Computed values

With HSE06 ΔSCF on r²SCAN+rVV10 geometries, we obtain for a surface Hf atom (bonded to 6 O, and to O of the adsorbate; 0.8 Å below the adsorbate-free surface's top heavy atom) beside intact adsorbed Si(OEt)4 on clean m-HfO2(-111) (coverage 0.76 per nm²) (remark: its lab check passed, but had no case like this; less sure for a transition metal in a compound) a hafnium 4f7/2 core-electron binding energy shift (ΔCEBE) from the same level in the substrate of -0.13 eV.